First-principles data

HSE06 hybrid DFT gives the (001) YTaO4 surface (#14) (outermost layer O, subsurface O and YTa, from the bulk band edges) an electron affinity of 3.04 eV.

r2SCAN meta-GGA gives the (001) Zn4O3S surface (#121) (outermost layer half a plane of Zn, subsurface 2 O, from the bulk band edges) an electron affinity of 4.18 eV.

r2SCAN+U predicts that the (010) FeTaO4 surface (#13) (outermost layer 2 O, subsurface Fe, from the bulk band edges) has an electron affinity of 4.65 eV.

r2SCAN meta-GGA gives the (0001) surface of beta-Ge3N4 (P63/m) (ending in Ge3N4 over Ge3N4, from the bulk band edges) an electron affinity of 3.60 eV.

r2SCAN+rVV10 gives the (101) stannite-type Cu2CdGeTe4 surface (outermost layer half a plane of Cd, subsurface Te, from the bulk band edges) an electron affinity of 4.59 eV.

HSE06 hybrid DFT gives the (010) CsUO2(SeO3)Cl surface (#14) (outermost layer half a plane of Cs, subsurface O, Cl, 2 O, USe, O, O, O, O, USe, 2 O, Cl, O, 2 Cs and O, from the bulk band edges) an electron affinity of 3.32 eV.

HSE06 hybrid DFT predicts that the (10-1) Hf3ZrO8 surface (#1) (outermost layer 2 O, subsurface O and Hf, from the bulk band edges) has an electron affinity of 1.20 eV.

r2SCAN meta-GGA predicts that the (001) surface of YSbF8 (P21/m) (ending in half a plane of F over half a plane of F and Sb, from the bulk band edges) has an electron affinity of 5.35 eV.